First-principles data

When MgPb3Se3Te (R3m, no. 160) is calculated with GFN1-xTB (tight binding), the bulk modulus is 48 GPa. We ran DFT (PBEsol) on Lu3MoO6 (R-3, no. 148) and found that its mass per unit volume is 9.009 g/cm³, its mean NN distance is 2.129 Å, its cell length a is 9.244 Å, its c-axis lattice parameter is 10.71 Å and its mean distance d_avg of the 6 nearest atoms from the Lu site is 2.221 Å. When CdZn2HgSeTe3 (Cm, no. 8) (under biaxial strain of -1% in the (001) plane) is calculated with PET-OMAD-S+D3(BJ) (machine-learned potential), the energy relative to the unstrained structure is 0.826 meV per atom and the average in-plane stress (tensile positive) is -0.474 GPa. When Mo2Ru (I4/mmm, no. 139) is calculated with DFT (r2SCAN), the DOS near E_F (about ±0.2 eV) is 1.136 states/eV per atom, the average electron speed at the Fermi level is 4.313 10⁵ m/s, the direction-averaged Drude plasma frequency is 7.357 eV, the ab-plane unscreened plasma frequency is 7.717 eV, the Drude plasma energy ħω_p along the c axis is 6.580 eV and the orientation-averaged ρλ product is 5.054 10⁻¹⁶ Ω m². When ordered Sr0.5Ca0.5F2 (P4/nmm, no. 129) (superlattice period 2 + 2) is calculated with PET-OMAD-S (machine-learned potential), the mean atomic volume is 14.6 Å³/atom. When GaPSSe3 (P1) is calculated with DFT (r2SCAN), the ΔH_f is -0.41 eV atom⁻¹. We ran r2SCAN+SOC on Y6Hg2AlIn3 (I4mm, no. 107) and found that its mean atomic volume is 25.6 Å³/atom. We ran DFT (PBEsol) on Ca2CdTeO6 (R3) and found that its conduction-band effective mass is 0.44 m_e. We ran DFT (PBEsol) on CdZn2SeTeS (Cm, no. 8) and found that its mean distance d_avg of the 4 nearest atoms from the Cd site is 2.616 Å. When Pd2AgSn (Fm-3m, no. 225) is calculated with DFT (PBEsol) (remark: without LO-TO splitting), the highest optical phonon frequency at Γ is 174 cm^-1. When Lu3RhNi2 (P4/mmm, no. 123) is calculated with vdW-DF2, the elastic tensor component C33 is 144.1 GPa, the elastic tensor component C44 is 35.58 GPa, the Poisson's ratio from the Hill-averaged bulk and shear moduli is 0.331, the polycrystalline longitudinal sound velocity is 3.622 km s⁻¹, the polycrystalline shear wave velocity is 1.821 km s⁻¹ and the Debye temperature from elastic constants is 225.4 K. When chalcopyrite MgGeSb2 is calculated with HISS, the mean atomic volume is 30.9 Å³/atom. When CdBi2PbO6 (R3) is calculated with DFT (r2SCAN), the cell length a is 5.971 Å, the c-axis lattice parameter is 14.84 Å, the mass per unit volume is 9.062 g/cm³ and the mean NN distance is 2.201 Å. We ran DFT (PBEsol) on Na2PbGeTeSe3 (Cm) and found that its mean atomic volume is 26.0 Å³/atom. When HfRhPtAu (Pmmm) is calculated with WC+SOC, the DOS near E_F (about ±0.2 eV) is 0.094 states/eV per atom. We ran DFT (PBEsol) on LaAg2Al2 (I4/mmm, no. 139) (at a pressure of 1.5 GPa) and found that its mean atomic volume is 20.5 Å³/atom. When Mg4Hg2Se2TeS3 (C2, no. 5) is calculated with DFT (PBEsol), the Voigt–Reuss–Hill shear modulus is 14.76 GPa, the modulus of elasticity (Hill average) is 40.34 GPa, the Poisson's ratio from the Hill-averaged bulk and shear moduli is 0.366, the polycrystalline longitudinal sound velocity is 3.877 km s⁻¹ and the polycrystalline shear wave velocity is 1.781 km s⁻¹. When Mg3MoAs4 (Pmn21) is calculated with HISS+SOC (remark: without LO-TO splitting), the highest optical phonon frequency at Γ is 327 cm^-1. We ran HSE06+D3(BJ) on Sc2Te2S (R-3m, no. 166) and found that its elastic tensor component C44 is 28.17 GPa, its Poisson's ratio from the Hill-averaged bulk and shear moduli is 0.185, its polycrystalline longitudinal sound velocity is 4.110 km s⁻¹, its polycrystalline shear wave velocity is 2.554 km s⁻¹ and its Debye temperature from elastic constants is 290.0 K. When Sc2Pd2AgAu (Amm2, no. 38) is calculated with DFT (LDA), the DOS near E_F (about ±0.4 eV) is 0.544 states/eV per atom. We ran BEEF-vdW on Zr4C3N (Pm-3m, no. 221) and found that its mean atomic volume is 12.9 Å³/atom. We ran hybrid DFT (HSE06) on Sc4PdNi2Cu (R-3m, no. 166) (under biaxial strain of -0.5% in the (10-10) plane) and found that its DOS near E_F (about ±0.2 eV) is 0.472 states/eV per atom, its energy relative to the unstrained structure is 0.449 meV per atom and its average in-plane stress (tensile positive) is -0.848 GPa. When Sr3Al2As3P (C2, no. 5) is calculated with DFT (LDA), the conduction-band effective mass is 0.53 m_e. We ran r2SCAN+D4 on AgCuBi2S2Te2 (C2) and found that its conduction-band effective mass is 0.48 m_e.